Q: What does HSE06 give for a Si vacancy near the heterointerface of Si0.5Ge0.5 coherently grown on Si(001) (z = 2.1 Å into Si0.5Ge0.5, with z = 0 at interface 1, site surrounded by 2 Ge and 2 Si nearest neighbours) (remark: one site in one model; this method missed its lab check; includes rebonding)?
A: The vertical charge transition level above the Si0.5Ge0.5 VBM (charge -1 → -2) is 0.76 eV, the relaxation energy after the vertical transition from charge -1 to -2 is 0.34 eV, the vertical charge transition level above the Si0.5Ge0.5 VBM (charge -2 → -1) is 0.20 eV, the relaxation energy after the vertical transition from charge -2 to -1 is 0.22 eV and the offset ΔQ of the potential energy minima in the configuration coordinate diagram, -1/-2 is 8.5 amu^½ Å.

Q: What does HSE06 give for a Si dangling bond (backed by two Si and one Ge) near the interface of HfO2/SiO2 on Si0.5Ge0.5(001) strained to Si (0.6 Å into the Si0.5Ge0.5 from interface 1, the upper (001) face of Si0.5Ge0.5 against SiO2) (remark: one site in one model; this method failed its lab check on Si and SiC)?
A: The vertical charge transition level above the Si0.5Ge0.5 VBM (charge 0 → -1) is 0.67 eV, the relaxation energy after the vertical transition from charge 0 to -1 is 0.37 eV and the offset ΔQ of the potential energy minima in the configuration coordinate diagram, 0/-1 is 3.3 amu^½ Å.

Q: What does HSE06 give for an O vacancy near the interface of SiO2 on Si0.5Ge0.5(001) at the in-plane lattice constant of Si (0.7 Å from interface 2 in a-SiO2, coordinated by 2 Si) (remark: one site in one model; one charge is only metastable; this method missed its lab check)?
A: The vertical charge transition level above the Si0.5Ge0.5 VBM (charge +2 → +1) is 0.06 eV, the relaxation energy after the vertical transition from charge +2 to +1 is 0.50 eV and the offset ΔQ of the potential energy minima in the configuration coordinate diagram, +2/+1 is 3.2 amu^½ Å.